DFT results

Formula & Space group & Method & Remark & Energy of mixing ΔE$_{mix}$ (reference states: TiZrBi and TiZrSb, both in space group I4/mmm) [meV atom⁻¹] \\
\hline
BiSb$_{3}$Ti$_{4}$Zr$_{4}$ & Amm2, No. 38 & SOGGA & doubtful: the cell and its end members may not have kept one structure & 2.847 \\